DFT results

Within r²SCAN+D3(BJ), LaCu2BiO2Se2 (space group P4mm, No. 99) is found to have an energy of formation of -1.49 eV per atom. CsSnBr3 (cesium tin bromide) (space group R-3c, No. 167) was studied in WC (remark: doubtful: it includes the strain energy of another functional's geometry), where its energy of formation equals -1.35 eV per atom. CsLiCdSe2 (space group I-4m2, No. 119) was studied in TM, where its energy of formation equals -1.09 eV per atom. Within r²SCAN, W8NbMo (space group P-1, No. 2) is found to have an energy of formation of -0.03 eV per atom. Within r²SCAN+rVV10, YPb2SbO6 (space group C2/m, No. 12) is found to have an energy of formation of -2.13 eV per atom. Hf2Ge2SeS (space group P4mm, No. 99) was studied in LDA, where its energy of formation equals -1.14 eV per atom. Ba4Cd2BiAs3 (space group Cm, No. 8) was studied in MACE-MPA-0 (machine-learned potential), where its energy of formation equals -0.88 eV per atom. Within GGA-PBEsol, V5RhGa2 (space group P-4m2) is found to have an energy of formation of -0.38 eV per atom. Within optPBE-vdW, hexagonal antiperovskite Ba3NSb is found to have an energy of formation of -1.00 eV per atom. Within GGA-PBEsol, TaWRu (space group Amm2, No. 38) is found to have an energy of formation of -0.05 eV per atom. InSiCN (space group P3m1) was studied in PET-OMat-S (machine-learned potential), where its energy of formation equals -0.06 eV per atom. CuHgTlTe3 (space group Cm, No. 8) was studied in GGA-PBEsol, where its energy of formation equals -0.09 eV per atom.